Formula  Space group  Case  experimental value  Method  Remark  Result
BaSrF4  P4/mmm  -  -  HSE06  -  calculated E_gap 8.64 eV
barium copper hafnium telluride BaCu2HfTe4  I222  -  -  BLYP  -  CBM effective mass 0.51 m_e
TiAg5 intermetallic  P4/mmm  -  -  r²SCAN  doubtful: a missing or small moment may come from starting with too little spin, or none; without LO-TO splitting  highest optical phonon frequency at Γ 214 1/cm
In4GaP5  I-4  -4.5% uniaxial strain along [100], other dimensions held  unstrained Ga0.2In0.8P (alloy, F-43m): band gap = 1.54 eV (single crystal, 300 K, direct, absorption)  N12-SX  -  calculated E_gap 1.89 eV
SrCaSn2S4  P2/m  -  -  vdW-DF2  -  directionally averaged hole effective mass (harmonic mean) 0.361 m_e
AgCuHgGeSe4  I-4  -  -  PET-OMAD-S (machine-learned potential)  -  ΔH_f -0.20 eV atom⁻¹
AlGa3N2As2  P3m1  under an applied pressure of 4 GPa  -  r²SCAN  -  average DOS within approximately ±0.2 eV of the Fermi level 0.063 states/eV per atom
Tl2TeSeO6F2  Pm  -  -  SevenNet-l3i5+D3(BJ) (machine-learned potential)  -  ΔH_f -1.08 eV atom⁻¹
NaLaHfSnO6  R3  -  -  PBEsol  -  calculated E_gap 4.14 eV
Ba3OS2  P-3m1  -  -  HSE06  -  length of lattice vector a 4.300 Å; c 10.66 Å; D_calc 4.787 g cm⁻³; ⟨d_NN⟩ 3.016 Å
InGa3TeSe3  Cm  -  -  r2SCAN+D3(BJ)  -  mean Ga–neighbor distance (4 nearest neighbors) 2.507 Å
Cs2NaAsBr2Cl4  I4/mmm  -  -  WC  -  directionally averaged hole effective mass (harmonic mean) 2.598 m_e; max. Γ phonon freq. (computed cell) 269.2 1/cm
LiTi2Ir3 intermetallic  P4/mmm  -  -  vdW-DF3-opt2  -  average volume per atom 14.0 Å^3/atom
NiCuAl2 intermetallic  I-4m2  -  -  HSEsol  -  average volume per atom 12.3 Å^3/atom
calcium zirconium nitride CaZrN2  R-3m  +1% (0001) biaxial strain  -  r²SCAN  -  average volume per atom 13.5 Å^3/atom
K3HF2  P-3m1  -  -  LDA  without LO-TO splitting  highest optical phonon frequency at Γ 797 1/cm